Calculated properties

When the ligand transfer F* + SiBr4 → Br* + SiFBr3, which hands Br to a top Al atom (originally bonded to 3 O and 3 F) on fluorinated α-Al2O3(0001), with 15.3 F per nm² (1.37 nm² cell) is calculated with RPBE//r2SCAN+rVV10 (remark: not checked against measurements; a surface atom is also pulled from its site; the product has a lower form), the reaction energy (from the separated reactants to the separated products) is 1.52 eV and the desorption energy of the gaseous product is -0.38 eV.